* monoclinic HfO2 in P21/c, interstitial Hf, net spin 1 μB at charge +1 and 0 μB at charge 0, in a metastable form at charge 0: r2SCAN mass-weighted displacement ΔQ between charge states +1 and 0 11.23 amu^½ Å, largest shift in atomic position between the relaxed +1 and 0 charge states 0.70 Å
* beta-Si3N4, interstitial N, net spin 1 μB at charge 0 and 0 μB at charge -1, in a metastable form at charge 0: HSE06 mass-weighted displacement ΔQ between charge states 0 and -1 2.36 amu^½ Å, largest shift in atomic position between the relaxed 0 and -1 charge states 0.34 Å
* quartz (SiO2) in #154, Ir-for-Si substitution, net spin 0 μB at charge +1 and 1 μB at charge 0, in a metastable form at charge 0: HSE06 mass-weighted displacement ΔQ between charge states +1 and 0 4.09 amu^½ Å, largest shift in atomic position between the relaxed +1 and 0 charge states 0.34 Å
* diamond cubic Si, Hf interstitial, net spin 2 μB at charge +2 and 3 μB at charge +1: HSE06 (remark: the spin is unsure) mass-weighted displacement ΔQ between charge states +2 and +1 0.96 amu^½ Å, largest shift in atomic position between the relaxed +2 and +1 charge states 0.06 Å
* 4H-SiC, Fe interstitial, net spin 3 μB at charge +1 and 2 μB at charge 0, in a metastable form at charge 0: HISS mass-weighted displacement ΔQ between charge states +1 and 0 0.95 amu^½ Å, largest shift in atomic position between the relaxed +1 and 0 charge states 0.08 Å
* baddeleyite (ZrO2), Mo-for-Zr substitution, net spin 0 μB at charge +2 and 1 μB at charge +1: HSE06 mass-weighted displacement ΔQ between charge states +2 and +1 1.64 amu^½ Å, largest shift in atomic position between the relaxed +2 and +1 charge states 0.16 Å